## hexagonal La2O (P63mc)
MS-PBEl results
computed energy band gap: 0.00 eV

## cubic barium aluminum tantalate (Ba2AlTaO6) (Fm-3m), fixed Sr2AlTaO6 cell
hybrid DFT (HSE06) results
computed energy band gap: 5.29 eV

## InAl2PAs2 (Imm2), at 2 GPa
hybrid DFT (HSE06) results
computed energy band gap: 2.17 eV

## TiNi2Al3 (P-3m1)
PBEsol+DMFT results
computed energy band gap: 0.00 eV

## triclinic Hg3As2Br2 (P-1)
QSGW results
computed energy band gap: 1.72 eV

## Y2RhSi2 (P4/mbm)
r2SCAN-L results
computed energy band gap: 0.00 eV

## monoclinic SrBi2O4 (C2/m)
LAK results
computed energy band gap: 3.16 eV

## orthorhombic NbRu2Mo3 (Amm2)
HISS results
computed energy band gap: 0.00 eV

## orthorhombic ammonium bromide (NH4Br) (Imm2)
DFT-PBEsol results
remark: doubtful: it relaxed to a cell whose proportions differ from the given one's by over 8%
computed energy band gap: 4.42 eV

## tetragonal Ag5Cu3 (P4/mmm), +1.5% strain applied along the [110] axis
rMS-RPBEl results
computed energy band gap: 0.00 eV

## rhombohedral calcium bromide (CaBr2) (R-3m)
PBEsol+D3(BJ) results
computed energy band gap: 4.07 eV

## trigonal SnSTe (P-3m1)
SOGGA results
computed energy band gap: 0.00 eV

## monoclinic Mg3BeH4F4 (C2)
r2SCAN0 results
computed energy band gap: 7.74 eV

## tetragonal ordered CdS0.75Se0.25 (I4/mmm), uniaxially strained by +2% along [100], zero transverse strain
r2SCAN-L results
computed energy band gap: 0.35 eV

## rhombohedral bismuth telluride, uniaxially strained by +3% along [11-20], zero transverse strain
r2SCAN+D3(BJ) results
computed energy band gap: 0.61 eV
measured: unstrained Bi2Te3 (trigonal, R-3m): band gap = 0.13 eV

## tetragonal Zn3S2Te (I-4m2)
r2SCANh results
computed energy band gap: 2.19 eV